Calculated properties

We ran DFT-r2SCAN on Cs$_{2}$BeF$_{4}$ (cesium tetrafluoroberyllate) (space group No. 62) and found that its band-gap shift per unit pressure is 218 meV/GPa, its calculated ∂E$_{g}$/∂(ln V) is -6.20 eV, its calculated direct band gap deformation potential ∂E$_{g}$,dir/∂ln V is -6.83 eV and its K is 28.4 GPa. When C$_{6}$H$_{8}$BrNO (space group No. 14) is calculated with r2SCAN+rVV10, the band-gap shift per unit pressure is -116 meV/GPa, the calculated ∂E$_{g}$/∂(ln V) is 1.92 eV, the calculated direct band gap deformation potential ∂E$_{g}$,dir/∂ln V is 1.50 eV and the K is 16.6 GPa.